First-principles data

[transition-state theory on optB88-vdW//r²SCAN+rVV10 (no better than guessing on published processes)] bare Mo(110) versus AlN(0001), with NH2 on three in four of the top Al atoms and NH3 on the rest, initial uptake of MoOCl4 with no inhibitor, precursor at 10 Pa (remark: r2SCAN+rVV10 missed its lab check on sticking probabilities; first steps on ideal surfaces, not a film's selectivity; this approach missed its lab check on selectivity; uptake on Mo(110) may be too high): log10[uptake rate on Mo(110) / uptake rate on AlN] at 250 °C = 3.8, log10[uptake rate on Mo(110) / uptake rate on AlN] at 400 °C = 4.1, log10[uptake rate on Mo(110) / uptake rate on AlN] at 550 °C = 4.2